DFT results

Within r²SCAN+rVV10//rev-vdW-DF2, the reaction cyclo[CH2CH2CH2CH2CH2CH2CHCH]* → cyclo[CH2CH2CH2CHCH2CH2CHCH]* + H* on Rh(100) (remark: the same calculation in rev-vdW-DF2 missed its lab check) is found to have a barrier height from the adsorbed reactant to the transition state of 0.60 eV and an apparent activation energy relative to the gas-phase reactant of -1.66 eV.

the reaction Ru(cymene)(tmm)* → Ru(tmm)* + cymene* on Ru(0001) precovered with 3.8 NH per nm² (1.59 nm² cell, cymene: p-cymene, tmm: trimethylenemethane) was studied in rev-vdW-DF2 (remark: this method missed its lab check on clean surfaces' barriers; the path may rise further; only an estimate, as no saddle converged), where its barrier height from the adsorbed reactant to the transition state equals 1.22 eV.

Within RPBE//rev-vdW-DF2, the reaction Ir(cod)(Cp)* → Ir(cod)* + (Cp)* on Ir(111) precovered with 1.2 (Cp) per nm² (1.61 nm² cell, cod: 1,5-cyclooctadiene) (remark: DFT didn't follow the whole path; the reactant is unbound in this method, so this means little) is found to have a barrier height from the adsorbed reactant to the transition state of 1.38 eV.

Within r²SCAN+rVV10//rev-vdW-DF2, *CH3OH → *CH2OH + *H on N(CH3)2*-precovered Mo(321), 3.6 N(CH3)2* nm⁻² (1.11 nm² of surface per periodic cell) (remark: the same calculation in rev-vdW-DF2 missed its lab check on clean surfaces' barriers) is found to have a barrier height from the adsorbed reactant to the transition state of 0.88 eV, an E_a of the reverse step, with the products adsorbed apart as the reference of 1.26 eV, an apparent activation energy relative to the gas-phase reactant of 0.37 eV and a ΔΔE_TS (covered − clean, each vs. gas phase) of 0.88 eV.